| Compound | Symmetry | Functional | Remark | Result |
|---|---|---|---|---|
| ordered LaTe$_{0.5}$S$_{0.5}$ | R$\bar{3}$m | vdW-DF3-opt1 | - | volume 29 A^3/atom |
| CdAsI | P21/m | rVV10 | - | unit-cell edge length a 4.526 Å; b 4.158 Å; unit cell dimension c 11.30 Å; ρ$_{calc}$ 5.008 g cm⁻³; average nearest-neighbor distance 2.698 Å; lattice angle β of the conventional cell 101.5 degrees |
| NbRuIrCu | Pmmm | rMGGAC | - | calculated energy gap 0.0 eV |
| Na2HfCl4Br2 | C2/m | HSE06 | doubtful | hole effective mass m$_{h}$* harmonically averaged over directions 6.465 m_0 |